Calculated properties

HISS gives BaSrZnAg (space group F4̄3m, No. 216) a density of states within about 0.2 eV of the Fermi energy of 0.798 states/eV per atom, an avg. Fermi velocity vF of 5.103 10⁵ m/s, a Hill shear modulus of 13.29 GPa, a VRH-averaged elastic modulus E of 33.35 GPa, an elastic modulus C11 of 38.77 GPa and an elastic modulus C12 of 14.57 GPa. r²SCAN+SOC gives Y2Zn4AlGa3 (space group C222) a density of states within about 0.2 eV of the Fermi energy of 0.209 states/eV per atom. vdW-DF-cx gives Nb3Mo (space group Cmcm) a density of states within about 0.2 eV of the Fermi energy of 1.026 states/eV per atom. DFT-r2SCAN gives Sr₃InO (space group Pm3̄m, No. 221) a density of states within about 0.2 eV of the Fermi energy of 0.846 states/eV per atom.